bare W(110), reaction Hf(OtBu)4 → C16H35HfO4* + H* (by C-H scission; Hf(OtBu)4 = tetrakis(tert-butoxo)hafnium) at a full inhibitor layer of butanethiol (bound by BuSH → C4H9S* + ½ H2; 6.1 per nm²), less one molecule per cell,, 1.48 nm² cell by r2SCAN+rVV10 (remark: the reference layer relaxed to a lower form) -> reacting C-H distance at the transition state 1.81 Å, reacting H-W distance at the transition state 1.88 Å, reacting C-W distance at the transition state 2.90 Å
clean ruthenium (0001) surface, reaction Ru(tmm)(CO)3 → C7H5O3Ru* + H* (by C-H scission; Ru(tmm)(CO)3 = tricarbonyl(trimethylenemethane)ruthenium) at a full inhibitor layer of (dimethylamino)dimethyl(octyl)silane (bound by SiMe2(nOct)(NMe2) → SiC12H28N* + ½ H2; 1.9 per nm²), less one molecule per cell,, lateral cell area: 1.57 nm² by r2SCAN+rVV10 (remark: the reference layer relaxed to a lower form) -> reacting C-H distance at the transition state 1.49 Å, reacting H-Ru distance at the transition state 1.67 Å, reacting C-Ru distance at the transition state 2.16 Å